Computed values

formula  symmetry  case  functional  remark  result
Pb2CdSe2Te  P-3m1  -  PBEsol  without LO-TO splitting  highest-frequency Γ mode without LO–TO splitting 146 cm-1
Cs₂AgNbSe₄  Fddd, #70  Sn atom occupying a Nb lattice site (Sn_Nb), 1/4 substitution  PBEsol  -  substitution energy 2.71 eV
BaPtZn  P6₃/mmc, #194  -  PBEsol  -  electronic density of states near the Fermi level (within about 0.4 eV) 0.437 states/eV per atom
HfRh2Ga  P4/mmm  Au substituting for Rh, 1 in 16  r²SCAN+SOC  doubtful: it includes the strain energy of another functional's geometry  substitution energy 1.93 eV
MgTl₂SiSe₄  I4̄2m, #121  (1 0 0) surface, 11.9 Å slab  TASK  -  calculated band gap 1.74 eV
Ti₆CoSe₂  P6̄2m, #189  (101̄0) surface, 5.9 Å slab  HSE06  -  electronic density of states near the Fermi level (within about 0.2 eV) 1.089 states/eV per atom
HfAgZn  -  (101̄0) thin film, thickness ≈ 13 Å, indices referred to the ordered cell  PBEsol  -  a-axis length 2.954 Å; lattice parameter b 7.744 Å; ⟨dNN⟩ 2.739 Å; geometric thickness (center to center of the outermost atoms) 11.97 Å
TlCdAsBr₆  P312, #149  -  PBEsol  -  formation energy from the elements -0.78 eV atom⁻¹
HgZn2SSe2  P1  -  HSE06  -  average volume per atom 23.9 Å³ per atom
Mg2CdZn2Se5  I-4m2  neutral Cd-on-Zn antisite, 30-atom cell  r2SCAN  -  mean outward NN displacement Δr around the defect 0.162 Å; maximum change in position of a host atom 0.163 Å
Ti3RuCoCu  P4mm  -  PBEsol  -  a-axis length 3.005 Å; c-axis length 9.027 Å
Ga₂Si₂O₇  C2/m, #12  neutral Si antisite on the Ga site (Si_Ga), supercell size: 33 atoms, reference: pure elements  r2SCAN  -  formation energy E_f 0.66 eV
VPt₄SSe₉  P3m1, #156  neutral Pt-site vacancy (v_Pt) (site 3 of 4), supercell size: 45 atoms, reference: pure elements  rVV10  -  formation energy E_f 2.71 eV
Mo₂STe₂Se  Pm, #6  -  revTPSS  -  electronic density of states near the Fermi level (within about 0.4 eV) 0.343 states/eV per atom
SnGe₈Si₃  Pm, #6  neutral Si antisite on the Ge site (Si_Ge) (site 8 of 8), supercell size: 24 atoms, reference: pure elements  LDA  doubtful: it includes the strain energy of another functional's geometry  formation energy E_f 0.04 eV
YInI₆  -  two-dimensional structure  WC  -  EA 4.53 eV